Formula, Symmetry, System, Functional, Result, measured
InGaAlSb₃, No. 156, -, PBEsol, lattice constant a 4.431 Å; lattice constant c 10.83 Å; density 5.200 g/cm³; mean distance to the nearest neighbour 2.678 Å, -
diamond-cubic Si, -, pressurized to 8 GPa, PBEsol, lattice constant a 5.309 Å; density 2.493 g/cm³; mean distance to the nearest neighbour 2.299 Å; mean distance from the Si site to its 4 nearest neighbours 2.299 Å, "Si (Fd-3m) at ambient pressure: a = 5.4 Å (298 K, rounded to two digits); Si (diamond type, Fd-3m) at ambient pressure: density 2.33 g/cm³"